DFT results

| Formula | Functional | Remark | Result |
|---|---|---|---|
| InGaO3 (0001) deposited on CdCl2 (0001) | r2SCAN+rVV10 | - | work of separation 0.198 J/m²; shortest nearest-neighbour distance across the interface 3.16 Å; interface dipole potential step ΔV 0.143 eV |
| Er2O2Se (01-11) deposited on rhombohedral InSe (0001) | r2SCAN+rVV10 | - | work of separation 0.350 J/m²; shortest nearest-neighbour distance across the interface 3.11 Å; interface dipole potential step ΔV 0.179 eV |
| Nb2Se3 (10-1) deposited on Cu (100), fit 2 | r2SCAN+rVV10 | - | work of separation 1.33 J/m²; shortest nearest-neighbour distance across the interface 2.36 Å; work function of Nb2Se3 minus that of Cu 0.248 eV |
| BaAg2 (011) deposited on WTe2 (001) | r2SCAN+rVV10 | - | work of separation 0.841 J/m²; shortest nearest-neighbour distance across the interface 3.29 Å; work function of BaAg2 minus that of WTe2 -2.34 eV |
| Ta2Se (001) deposited on Ba2Nb5O9 (001) | r2SCAN+rVV10 | - | work of separation 0.834 J/m²; shortest nearest-neighbour distance across the interface 3.19 Å; work function of Ta2Se minus that of Ba2Nb5O9 1.68 eV |
| AlInP2 (100) [zincblende (110)] deposited on SrTa2O6 (001), fit 4 | r2SCAN+rVV10 | - | work of separation 0.794 J/m²; shortest nearest-neighbour distance across the interface 1.83 Å; interface dipole potential step ΔV 1.49 eV |
| rhombohedral LaAlO3 (0001) deposited on BaSiO3 (001) | r2SCAN+rVV10 | - | work of separation 1.01 J/m²; shortest nearest-neighbour distance across the interface 2.44 Å; interface dipole potential step ΔV 0.521 eV |
| AlInN2 (010) [wurtzite (10-10)] deposited on YTaO4 (001) | r2SCAN+rVV10 | - | work of separation 1.52 J/m²; shortest nearest-neighbour distance across the interface 2.14 Å; interface dipole potential step ΔV -0.257 eV |
| P4/mmm CoPt(100) on F-43m InSb(110) | r2SCAN+rVV10 | this method failed a lab check: work of separation | work of separation 2.69 J/m² |
| Ba2ZrS4 (001) deposited on Rb2TeCl6 (110), fit 2 | r2SCAN+rVV10 | - | work of separation 0.222 J/m²; shortest nearest-neighbour distance across the interface 3.08 Å; interface dipole potential step ΔV -0.0730 eV |
| I4/mcm BaTe2(100) on R-3c ZnCO3(10-14) | r2SCAN+rVV10 | - | work of separation 0.511 J/m²; shortest nearest-neighbour distance across the interface 2.66 Å; interface dipole potential step ΔV -0.108 eV |
| Ba2ZrO4 (001) deposited on CsF (100) | r2SCAN+rVV10 | - | work of separation 0.804 J/m²; shortest nearest-neighbour distance across the interface 2.71 Å; interface dipole potential step ΔV 0.729 eV |
| Sr2Nb2O7 (010) deposited on GaAs (110) | r2SCAN+rVV10 | - | work of separation 0.820 J/m²; shortest nearest-neighbour distance across the interface 2.08 Å; interface dipole potential step ΔV -1.38 eV |
| Sn (101) deposited on PtAl (111) | r2SCAN+rVV10 | - | work of separation 2.46 J/m²; shortest nearest-neighbour distance across the interface 2.63 Å |
| Nb3Si (100) deposited on Cu (100) | r2SCAN+rVV10 | - | work of separation 3.54 J/m²; shortest nearest-neighbour distance across the interface 2.35 Å; work function of Nb3Si minus that of Cu -0.964 eV |
| TaP (103) deposited on Ag3AsS4 (010), fit 2 | r2SCAN+rVV10 | this method failed a lab check: work of separation | work of separation 1.10 J/m² |
| P-3m1 Mg3Sb2(0001) on P63/mmc Al5C3N(0001) | r2SCAN+rVV10 | - | work of separation 0.828 J/m²; shortest nearest-neighbour distance across the interface 2.30 Å; interface dipole potential step ΔV -0.265 eV |
| F-43m ZnS(110) on Pn-3m Cu2O(110) | r2SCAN+rVV10 | - | work of separation 0.883 J/m²; shortest nearest-neighbour distance across the interface 2.02 Å; interface dipole potential step ΔV 0.250 eV |
| MgF2 (110) deposited on CdZnTe2 (100) [zincblende (110)] | r2SCAN+rVV10 | - | work of separation 0.598 J/m²; shortest nearest-neighbour distance across the interface 2.38 Å; interface dipole potential step ΔV 0.372 eV |
| Pnnm RuAs2(010) on I-42d CuGaS2(101) | r2SCAN+rVV10 | - | work of separation 0.638 J/m²; shortest nearest-neighbour distance across the interface 2.25 Å; interface dipole potential step ΔV -0.209 eV |
| BaSrTi2O6 (100) [perovskite (110)] deposited on CuInS2 (110) | r2SCAN+rVV10 | - | work of separation 0.800 J/m²; shortest nearest-neighbour distance across the interface 2.07 Å; interface dipole potential step ΔV -1.25 eV |
| cubic ZnS (110) deposited on Rb2CaH4 (001) | r2SCAN+rVV10 | - | work of separation 0.330 J/m²; shortest nearest-neighbour distance across the interface 1.59 Å; interface dipole potential step ΔV 1.51 eV |
| TmAu (100) deposited on Hf (10-10), fit 3 | r2SCAN+rVV10 | - | work of separation 3.32 J/m²; shortest nearest-neighbour distance across the interface 2.62 Å; work function of TmAu minus that of Hf 0.546 eV |
| HfTe3 (001) deposited on CdCl2 (0001) | r2SCAN+rVV10 | this method failed a lab check: work of separation | work of separation 0.212 J/m² |